DFT results

With DFT-PBEsol, we obtain for orthorhombic BaGeSnSr (Amm2, No. 38) a polycrystalline Poisson's ratio ν (Hill average) of 0.242, a polycrystalline longitudinal sound velocity of 3.505 km/s, a transverse sound velocity v_t of the polycrystalline aggregate of 2.044 km/s and a Debye characteristic temperature from elastic data of 210.5 K.
With DFT-HSE06, we obtain for K2CaZnF6 (Fm-3m) a polycrystalline Poisson's ratio ν (Hill average) of 0.308, a polycrystalline longitudinal sound velocity of 5.569 km/s, a transverse sound velocity v_t of the polycrystalline aggregate of 2.934 km/s and a Debye characteristic temperature from elastic data of 392.6 K.
With DFT-HSE06, we obtain for Sr4BiMoH4 (Cmmm) a polycrystalline Poisson's ratio ν (Hill average) of 0.294, a polycrystalline longitudinal sound velocity of 3.363 km/s, a transverse sound velocity v_t of the polycrystalline aggregate of 1.817 km/s and a Debye characteristic temperature from elastic data of 210.6 K.
With DFT-HSE06, we obtain for cubic TaV4W (F-43m, No. 216) a polycrystalline Poisson's ratio ν (Hill average) of 0.324, a polycrystalline longitudinal sound velocity of 5.881 km/s, a transverse sound velocity v_t of the polycrystalline aggregate of 3.002 km/s and a Debye characteristic temperature from elastic data of 412.6 K.
Calculations on cubic RuTa3 (Pm-3n, No. 223) with DFT-PBEsol yield a polycrystalline Poisson's ratio ν (Hill average) of 0.321, a polycrystalline longitudinal sound velocity of 4.888 km/s, a transverse sound velocity v_t of the polycrystalline aggregate of 2.512 km/s and a Debye characteristic temperature from elastic data of 327.9 K.
Calculations on cubic Cu4PdSb (F-43m, No. 216) with DFT-PBEsol yield a polycrystalline Poisson's ratio ν (Hill average) of 0.391, a polycrystalline longitudinal sound velocity of 4.440 km/s, a transverse sound velocity v_t of the polycrystalline aggregate of 1.877 km/s and a Debye characteristic temperature from elastic data of 262.8 K.
With DFT (LDA), we obtain for cubic Ba2O6ScSn (Fm-3m, No. 225) a polycrystalline Poisson's ratio ν (Hill average) of 0.286, a polycrystalline longitudinal sound velocity of 6.253 km/s, a transverse sound velocity v_t of the polycrystalline aggregate of 3.424 km/s and a Debye characteristic temperature from elastic data of 474.4 K.
With DFT-PBEsol, we obtain for cubic MgGa2Se4 (magnesium gallium selenide) (Fd-3m, No. 227) a polycrystalline Poisson's ratio ν (Hill average) of 0.353.
With DFT-PBEsol, we obtain for orthorhombic Ge2LaSc (Amm2, No. 38) a polycrystalline Poisson's ratio ν (Hill average) of 0.280, a polycrystalline longitudinal sound velocity of 4.694 km/s, a transverse sound velocity v_t of the polycrystalline aggregate of 2.594 km/s and a Debye characteristic temperature from elastic data of 303.9 K.
Calculations on Ra2MgSeO6 (Fm-3m) with DFT-PBEsol yield a polycrystalline Poisson's ratio ν (Hill average) of 0.279, a polycrystalline longitudinal sound velocity of 5.007 km/s, a transverse sound velocity v_t of the polycrystalline aggregate of 2.773 km/s and a Debye characteristic temperature from elastic data of 389.2 K.
With DFT-PBEsol, we obtain for orthorhombic AuTa (Pmmn, No. 59) a polycrystalline Poisson's ratio ν (Hill average) of 0.336, a polycrystalline longitudinal sound velocity of 4.207 km/s, a transverse sound velocity v_t of the polycrystalline aggregate of 2.090 km/s and a Debye characteristic temperature from elastic data of 270.5 K.
Calculations on LaY2Sn (P4mm) with DFT-r2SCAN yield a polycrystalline Poisson's ratio ν (Hill average) of 0.273, a polycrystalline longitudinal sound velocity of 3.795 km/s, a transverse sound velocity v_t of the polycrystalline aggregate of 2.122 km/s and a Debye characteristic temperature from elastic data of 224.1 K.